r2SCAN+U, scaled to measurement run on CsMg2P3O10 (Pbcn) finished: Mn²⁺ luminescence energy from r2SCAN+U = 1.86 eV
r2SCAN+U, scaled to measurement run on Na2MgSiO4 (#7) finished: Mn²⁺ luminescence energy from r2SCAN+U = 2.50 eV